Formula & Space group & expt. & Method & Result \\
\hline
AlSbTe & #62 & - & r2SCAN meta-GGA & ρ_calc 4.76 g/cm^3; energy relative to competing phases 35 meV atom⁻¹; E_coh 3.14 eV/atom \\
cubic caesium lithium molybdate & - & - & r2SCAN+rVV10 & ρ_calc 3.40 g/cm^3; E_coh 5.15 eV/atom \\
Ti3Ru2CuSb3 & #44 & - & r2SCAN meta-GGA & ρ_calc 7.60 g/cm^3; energy relative to competing phases -23 meV atom⁻¹; E_coh 4.81 eV/atom \\
B2 YMg & #221 & - & r2SCAN meta-GGA & ρ_calc 3.39 g/cm^3; E_coh 3.03 eV/atom; density of states at the Fermi level 1.198 per eV per atom \\
TlPb3S4 & #225 & - & r2SCAN meta-GGA & ρ_calc 7.51 g/cm^3; E_coh 3.36 eV/atom; density of states at the Fermi level 0.016 per eV per atom \\
A-type yttrium(III) oxide & #164 & Y2O3 (Ia-3): density 5.01 g/cm³ (298 K), cohesive energy 7.257 eV per atom (heats of formation) & r2SCAN+rVV10 & ρ_calc 5.59 g/cm^3; energy relative to competing phases 41 meV atom⁻¹; E_coh 7.33 eV/atom \\
ReZn2Ge2 & #69 & - & r2SCAN meta-GGA & ρ_calc 8.12 g/cm^3; E_coh 3.55 eV/atom; density of states at the Fermi level 0.277 per eV per atom \\
CaTi3Bi4 & #69 & - & r2SCAN meta-GGA & ρ_calc 8.68 g/cm^3; energy relative to competing phases -51 meV atom⁻¹; E_coh 3.61 eV/atom; density of states at the Fermi level 0.34 per eV per atom \\
Ti2In5C & #164 & - & r2SCAN meta-GGA & ρ_calc 6.99 g/cm^3; E_coh 3.97 eV/atom; density of states at the Fermi level 0.39 per eV per atom \\
BaAg2Ge2 & I4/mmm & - & r2SCAN meta-GGA & ρ_calc 7.20 g/cm^3; energy relative to competing phases 17 meV atom⁻¹; E_coh 3.47 eV/atom; density of states at the Fermi level 0.35 per eV per atom \\
LiBiTe2 & #166 & - & rev-vdW-DF2 & ρ_calc 6.67 g/cm^3; energy relative to competing phases 4 meV atom⁻¹ \\
Ti3C2 & Immm & - & r2SCAN meta-GGA & ρ_calc 4.59 g/cm^3; E_coh 6.71 eV/atom; density of states at the Fermi level 0.537 per eV per atom \\
SbSI & F-43m & SbSI (phase not stated): density 5.2 g/cm³ (X-ray) & r2SCAN+rVV10 & ρ_calc 4.48 g/cm^3; E_coh 2.76 eV/atom \\
Cd3PbO & Pm-3m & - & r2SCAN+rVV10 & ρ_calc 9.17 g/cm^3; energy relative to competing phases 309 meV atom⁻¹; E_coh 2.20 eV/atom; density of states at the Fermi level 0.36 per eV per atom \\
CsYBeTe3 & #63 & - & r2SCAN meta-GGA & ρ_calc 4.74 g/cm^3; energy relative to competing phases 17 meV atom⁻¹; E_coh 3.82 eV/atom \\
Na2TiS3 & Imm2 & - & r2SCAN+rVV10 & ρ_calc 2.63 g/cm^3; energy relative to competing phases 22 meV atom⁻¹; E_coh 4.23 eV/atom \\